EV93 predicts that Ir2 Ni1 Se4 [C2/m] (ε_[001] = -2.4%, uniaxial) has a near-Fermi-level density of states (DOS, window half-width ≈ 0.2 eV) of 0.738 states/eV per atom.
MACE-MPA-0 (machine-learned potential) predicts that Co3 Pt2 Rh1 [Pmm2] has a K0 of 234 GPa.